Calculated properties

## single phosphorus atom on the (0001) face of zirconium
RPBE results
remark: the same calculation in r2SCAN+rVV10 missed its lab check on barriers; the program warned about an electronic state; the slab's magnetism may be an artefact
hopping diffusion barrier in the easiest direction: 0.150 eV

## single bismuth atom on the (100) face of silver
r2SCAN+rVV10 results
remark: this method missed its lab check on barriers
hopping diffusion barrier in the easiest direction: 0.662 eV
barrier for exchange with a surface atom: 0.757 eV

## single tin atom on the (111) face of rhodium
r2SCAN+rVV10 results
remark: this method missed its lab check on barriers; the slab's magnetism may be an artefact
hopping diffusion barrier in the easiest direction: 0.135 eV

## single rhodium atom on the (0001) face of magnesium
GGA-PBEsol results
remark: the same calculation in r2SCAN+rVV10 missed its lab check on barriers
hopping diffusion barrier in the easiest direction: 0.189 eV

## individual manganese atom adsorbed on the (110) surface of molybdenum under an equibiaxial compressive strain of 3%
r2SCAN+rVV10 results
remark: not checked against measurements
hopping diffusion barrier in the easiest direction: 0.261 eV

## single tungsten adatom on Cu(100) whose surface layer is a quarter Pd
RPBE results
remark: not checked against measurements; functionals disagree on its spin; the added element's arrangement is assumed
hopping diffusion barrier in the easiest direction: 0.730 eV
barrier for exchange with a surface atom: 0.365 eV

## single chlorine atom on the (111) face of gold
GGA-PBEsol results
remark: the same calculation in r2SCAN+rVV10 missed its lab check on barriers
hopping diffusion barrier in the easiest direction: 0.056 eV

## single tungsten adatom on Ru(0001) whose surface layer is a quarter Ir
RPBE results
remark: not checked against measurements; the added element's arrangement is assumed
hopping diffusion barrier in the easiest direction: 0.686 eV

## a single V adatom on monolayer MoTe2
r2SCAN+rVV10 results
remark: this method missed its lab check on barriers; the program warned about an electronic state
hopping diffusion barrier in the easiest direction: 0.509 eV

## single Ti adatom on 1L-MoSe2
r2SCAN+rVV10 results
remark: this method missed its lab check on barriers; the program warned about an electronic state
hopping diffusion barrier in the easiest direction: 0.411 eV

## one Ta adatom on unpassivated Ge(100) with buckled Ge–Ge dimers in a p(2×2) arrangement
r2SCAN+rVV10 results
remark: this method missed its lab check on barriers; it lies within the top layers, so is no ordinary adatom; may depend on the cell and k-mesh; assumes that the spin changes freely along the path
hopping diffusion barrier in the easiest direction: 2.380 eV

## lone Na adatom on the H-terminated 4H-SiC(0001) surface, one H per top-layer Si
HSE06//r2SCAN+rVV10 results
remark: the same calculation in r2SCAN+rVV10 missed its lab check on barriers; the program warned about an electronic state; may depend on the cell and k-mesh
hopping diffusion barrier in the easiest direction: 0.016 eV

## single tin atom on the (100) face of iridium
r2SCAN+rVV10 results
remark: this method missed its lab check on barriers
hopping diffusion barrier in the easiest direction: 0.737 eV

## a single Ge adatom on bare InAs(110)
rev-vdW-DF2 results
remark: the same calculation in r2SCAN+rVV10 missed its lab check on barriers
hopping diffusion barrier in the easiest direction: 0.452 eV
hopping diffusion barrier in the second easiest direction: 0.731 eV

## one silver atom adsorbed on a 1T-phase ZrS2 monolayer
HSE06//r2SCAN+rVV10 results
remark: the same calculation in r2SCAN+rVV10 missed its lab check on barriers; the program warned about an electronic state; may depend on the cell and k-mesh
hopping diffusion barrier in the easiest direction: 0.097 eV

## P/WC(0001) (W-terminated, clean), single adatom
r2SCAN+rVV10 results
remark: this method missed its lab check on barriers
hopping diffusion barrier in the easiest direction: 0.615 eV